Within DFT-HSE06, triclinic C34H31NO2 (P1) is found to have a theoretical smallest valence-to-conduction band separation at the same k-point of 4.93 eV and a theoretical band gap in the presence of spin-orbit coupling of 4.91 eV.

Within r2SCAN+rVV10, trigonal Fr2KAt3 (P-3m1) is found to have a theoretical smallest valence-to-conduction band separation at the same k-point of 3.31 eV, a theoretical band gap in the presence of spin-orbit coupling of 2.48 eV and a theoretical spin-orbit-corrected direct band-gap energy of 2.48 eV.

Within DFT-HSE06, monoclinic AsSe2 (C2) is found to have a theoretical smallest valence-to-conduction band separation at the same k-point of 1.89 eV and a theoretical band gap in the presence of spin-orbit coupling of 1.74 eV.

Within DFT-HSE06, monoclinic Li3MnTi2S6 (lithium manganese titanium sulfide) (C2/m) is found to have a theoretical smallest valence-to-conduction band separation at the same k-point of 1.18 eV.